Computed values

Formula  Symmetry  Case  Functional  Remark  Result
palladium platinum germanide (PdPtGe)  P63mc  -  r²SCAN  -  electronic density of states near the Fermi level (within about 0.4 eV) 0.318 states/eV per atom
Co2Pd3Mn4 intermetallic  C2/m  -  GGA-PBEsol  -  electronic density of states near the Fermi level (within about 0.4 eV) 1.224 states/eV per atom; spin polarization near E_F 21.92 %; maximum spin magnetic moment on a single atom 3.216 μ_B
LaTa2N4  Cmcm  Lu substituting for La, 1 in 6  r²SCAN+SOC  -  electronic density of states near the Fermi level (within about 0.4 eV) 0.163 states/eV per atom
CuSbF6  P-31c  Mg on the Cu site (MgCu), substituted fraction x = 1/6  r²SCAN+D4  -  electronic density of states near the Fermi level (within about 0.4 eV) 0.145 states/eV per atom
K2HfTaO6  Fm-3m  Sr substituting for K, 1 in 8  LDA  -  electronic density of states near the Fermi level (within about 0.4 eV) 0.410 states/eV per atom
tungsten titanium oxide (WTiO4)  I-4m2  N on the O site (NO) (next to 2 Ti and 1 W), x_N = 5%  r²SCAN  doubtful: the cells may differ in a second way, such as a distortion that only some of them made, so their differences needn't come from the stated change  electronic density of states near the Fermi level (within about 0.4 eV) 0.271 states/eV per atom
TaSnSe2  P63/mmc  V substituting for Ta, 1 in 8  GGA-PBEsol  -  electronic density of states near the Fermi level (within about 0.4 eV) 0.397 states/eV per atom
TaIrNiZn intermetallic  I-4m2  Pt on the Ir site (PtIr), substituted fraction x = 1/8  HISS  -  electronic density of states near the Fermi level (within about 0.4 eV) 0.387 states/eV per atom
VNbCSn  P-3m1  neutral C vacancy (Vac_C) (next to 6 V), 32-atom supercell  r²SCAN+SOC  -  electronic density of states near the Fermi level (within about 0.4 eV) 0.539 states/eV per atom
VPd3  Pm-3m  -  HSE  -  electronic density of states near the Fermi level (within about 0.4 eV) 0.767 states/eV per atom; spin polarization near E_F 35.80 %; maximum spin magnetic moment on a single atom 2.137 μ_B
SrCaGa4  F-43m  Na substituting for Sr, 12.5% Na  HISS  doubtful: the k-mesh, or the interpolation on it, may be too coarse  electronic density of states near the Fermi level (within about 0.4 eV) 0.441 states/eV per atom
tantalum nitride (Ta2N)  P-31m  Sb on the Ta site (SbTa), substituted fraction x = 1/18  mBEEF  -  electronic density of states near the Fermi level (within about 0.4 eV) 0.388 states/eV per atom